crystal; space group; system; method; remark; result
La2YSn; P4/mmm; -; DFT-HSE06; -; "density of states within about 0.4 eV of the Fermi level 0.990 states/eV per atom; shear modulus (Hill average) 28.09 GPa; Young's modulus (Hill average) 69.94 GPa; elastic constant C11 75.94 GPa; elastic constant C12 22.25 GPa; elastic constant C13 34.90 GPa"
Nb2CoSi2; Immm; -; DFT-r2SCAN; -; "lattice constant a 3.591 Å; lattice constant b 5.023 Å; lattice constant c 7.776 Å; density 7.126 g/cm³; mean distance to the nearest neighbour 2.403 Å; mean distance from Nb to its 15 nearest neighbours 2.909 Å"
indium antimonide-IV; Cmcm; -; DFT-r2SCAN; -; density of states within about 0.4 eV of the Fermi level 0.373 states/eV per atom
Y6PSe3S2; C2/m; neutral N interstitial defect (N_i), 36 atoms per supercell, pure elements as reference; rev-vdW-DF2; doubtful: it includes the strain energy of another functional's geometry; formation energy -0.50 eV
In3S4; Fd-3m; Ni substituting for In (4-fold site), 16.7% Ni; DFT (LDA); -; spin polarisation near the Fermi level -54.76 %
Rb2Cu2TiTe4; C222; Sb substituting for Te, 1 in 16; DFT-HSE06; -; "lattice constant a 6.208 Å; lattice constant b 14.76 Å; lattice constant c 6.204 Å; mean distance from the doped site to its 3 nearest neighbours 2.617 Å; change in volume per atom -0.016 %"
TaTiRu6; Pmm2; -; SevenNet-0 (machine-learned potential); -; "shear modulus (Hill average) 30.41 GPa; Young's modulus (Hill average) 87.67 GPa; highest zone-centre vibration of the computed cell 199.7 cm⁻¹; Poisson's ratio (Hill average) 0.442; longitudinal speed of sound in a polycrystal 4.954 km/s; transverse speed of sound in a polycrystal 1.602 km/s"
(0001)-oriented NbCo3 surface; R-3m; 20.5 Å thick film; DFT-PBEsol; -; "mean distance to the nearest neighbour 2.460 Å; distance between the film's outermost nuclei 18.46 Å; shortest distance between two atoms 2.401 Å"
(110)-oriented Fe4Pt5 surface; I4/mmm; 5.7 Å thick film; DFT-r2SCAN; -; "density of states within about 0.2 eV of the Fermi level 0.683 states/eV per atom; spin polarisation near the Fermi level -44.24 %; largest spin moment on one atom 3.460 μB"
Mg2LaSi2; P4/mmm; neutral missing Si atom (VSi), 40-atom simulation cell; DFT-HSE06; -; density of states within about 0.4 eV of the Fermi level 0.267 states/eV per atom
Au2Cu3Zn3; Pmmm; neutral C interstitial defect (C_i), 32 atoms per supercell, pure elements as reference; r²SCAN+SOC; doubtful: it includes the strain energy of another functional's geometry; formation energy 2.70 eV
Y8Ru; P-62m; neutral Y vacancy (13-fold site), 27-atom cell, Y-rich; DFT-PBEsol; -; formation energy 1.82 eV
NaBaScSi2O7; P2_1/m; neutral missing O atom (VO) (site 4 of 5), 24 atoms per supercell, pure elements as reference; WC; doubtful: it includes the strain energy of another functional's geometry; formation energy 5.80 eV
(110)-oriented MgYPdAu surface; F-43m; 9.6 Å thick film; r²SCAN+SOC; -; density of states within about 0.2 eV of the Fermi level 0.574 states/eV per atom
CoTa2Se6; C2/m; -; rev-vdW-DF2; -; density of states within about 0.4 eV of the Fermi level 0.656 states/eV per atom
AuO; I4_1/a; F-on-O substitution (FO), 1/16 substitution; DFT-HSE06; doubtful: the k-mesh, or the interpolation on it, may be too coarse; substitution energy 0.06 eV
(101)-oriented MnRh5In4 surface; P4/mmm; 12.4 Å thick film; DFT-r2SCAN; -; surface energy 2.02 J/m2
(001)-oriented SiSn surface; P4_322; film thickness: 5.9 Å, termination: H; DFT-HSE06; -; ionization potential 5.57 eV
MgO; Fm-3m; Ga substituting for Mg, 6.25% Ga; MS-PBEl; doubtful; "net spin moment of the cell 0.969 μB; largest spin moment on one atom 0.387 μB"
Nb5Pt4Cu; P4/mmm; -; SevenNet-0 (machine-learned potential); doubtful: it relaxed to a cell whose proportions differ from the given one's by over 8%; formation energy -0.42 eV/atom
Ag4Cu2Ni3; Cm; -; WC; doubtful: it includes the strain energy of another functional's geometry; energy of mixing from Ag4Cu5 and Ag4Ni5 in the C2/m structure 19.68 meV/atom
Li2SrAsH; Cmcm; -; vdW-DF-cx; -; electron effective mass 0.74 m_e
Nb4Cr4CN3; Amm2; S-on-N substitution (SN) (site 2 of 2), 1/6 substitution; DFT (LDA); doubtful: it includes the strain energy of another functional's geometry; substitution energy 3.33 eV
(001)-oriented CsHg2GaSe4 surface; I222; 9.1 Å thick film; SG4; -; ionization potential 5.44 eV
(101)-oriented scheelite yttrium niobate surface; -; 14.0 Å thick film; DFT-HSE06; -; electron affinity 1.21 eV
Cd2HgSeTe2; P3m1; neutral Hg-on-Cd antisite (HgCd) (next to 4 Te), 36 atoms per supercell, pure elements as reference; DFT-r2SCAN; -; formation energy 0.75 eV
KVS2O8; R-3; F-on-O substitution (F_O) (4-fold site), 1/32 substitution; DFT-PBEsol; -; "net spin moment of the cell 9 μB; largest spin moment on one atom 1.822 μB"
(111)-oriented RhNi3 surface; Pm-3m; 6.2 Å thick film; HSEsol; -; computed band gap 0.00 eV
(110)-oriented ZrNbRu2 surface; Fm-3m; 9.0 Å thick film; DFT-PBEsol; doubtful; density of states within about 0.2 eV of the Fermi level 0.616 states/eV per atom
(110)-oriented W3Cr surface; Fm-3m; 4.4 Å thick film; r²SCAN+rVV10; doubtful: it includes the strain energy of another functional's geometry; surface energy 3.58 J/m2
Ca2HgSn; Fm-3m; (110) surface, 16.0 Å film; DFT-r2SCAN; -; "mean distance to the nearest neighbour 3.259 Å; distance between the film's outermost nuclei 13.53 Å; shortest distance between two atoms 3.198 Å"
Sc6HfZr; Pmm2; -; MACE-MPA-0 (machine-learned potential); -; "shear modulus (Hill average) 42.56 GPa; Young's modulus (Hill average) 101.9 GPa; highest zone-centre vibration of the computed cell 204.0 cm⁻¹; energy of mixing from Sc3Zr and Sc3Hf in the Pmmn structure 0.393 meV/atom; Poisson's ratio (Hill average) 0.197; longitudinal speed of sound in a polycrystal 4.844 km/s"